{"compound": "Pd4Ag", "space_group": "C2/m", "system": "In(Pd) center (next to 4 Ag and 8 Pd), substitution level 1/28", "method": "r2SCAN-L", "density of states N(E) averaged over approximately E_F ± 0.4 eV [states/eV per atom]": 1.304}